According to DFT (PBEsol), a (11-20) slab of rhombohedral SnHgN₂ (R3m) (5.4 Å slab) has a γ_surf of 0.91 J/m².
At the DFT (PBEsol) level, a (110) slab of orthorhombic Sn₂Li₇ (Cmmm) (11.9 Å slab) shows a γ_surf of 1.09 J/m².
In the lab, Ag (Fm-3m) shows a mean surface energy of 1.14 J/m² (crystal-vapour). According to DFT (PBEsol), a (001) slab of fcc Ag (4.1 Å slab) has a γ_surf of 1.14 J/m².
As measured, the (111) surface of SrF2 (Fm-3m) has a surface energy of 0.42 J/m² (single crystal, (111) face, cleavage). At the PBEsol+D3(BJ) level, a (111) slab of fluorite-type SrF₂ (6.7 Å slab) shows a γ_surf of 0.69 J/m².
According to DFT (PBEsol), a (111) slab of cubic Zn₃V (Pm-3m) (4.3 Å slab) has a γ_surf of 1.66 J/m².
At the DFT (PBEsol) level, a (010) slab of monoclinic ordered Ta₀.₇₅Nb₀.₂₅C (C2/m) (6.3 Å slab) shows a γ_surf of 3.60 J/m².
According to r2SCAN meta-GGA, the (001) surface of HfGeO4 (I41/a) (7.9 Å film) (remark: doubtful: it includes the strain energy of another functional's geometry) has a γ_surf of 1.23 J/m².
At the r2SCAN meta-GGA level, a (100) slab of orthorhombic ordered Si₁.₅Ge₀.₅C (Imm2) (6.4 Å slab) (remark: doubtful: it includes the strain energy of another functional's geometry) shows a γ_surf of 1.55 J/m².
At the DFT (PBEsol) level, a (11-20) slab of rhombohedral AlInCdO₄ (R3m) (8.3 Å slab) shows a γ_surf of 0.94 J/m².
At the EAM (force field) level, the (10-10) surface of WMo2 (P-3m1) (15.3 Å film) shows a γ_surf of 2.56 J/m².
According to r²SCAN+D3(BJ), the (010) surface of Ag3O4 (P21/c) (13.8 Å film) (remark: doubtful: it includes the strain energy of another functional's geometry) has a γ_surf of 1.31 J/m².
According to PBE+D3(BJ), the (101) surface of CuO (P42/mmc) (5.1 Å film) (remark: doubtful: it includes the strain energy of another functional's geometry) has a γ_surf of 0.86 J/m².
According to MACE-MPA-0 (machine-learned potential), a (010) slab of monoclinic ordered Ge₀.₅Si₀.₅O₂ (P2₁/c) (6.6 Å slab) has a γ_surf of 0.96 J/m².
According to PBE+D3(BJ), a (11-20) slab of trigonal AlGaPSb (P3m1) (4.1 Å slab) (remark: doubtful: it includes the strain energy of another functional's geometry) has a γ_surf of 0.60 J/m².
At the DFT (PBE) level, the (100) surface of CoPdSi2 (P21) (13.9 Å film) shows a γ_surf of 0.84 J/m².
As measured, ZnTe (F-43m) has a surface energy of 0.56 J/m² ((110) face, fracture energy, fracture experiments). At the MACE-MPA-0 (machine-learned potential) level, a (11-20) slab of wurtzite ZnTe (P6₃mc) (8.7 Å slab) shows a γ_surf of 0.16 J/m².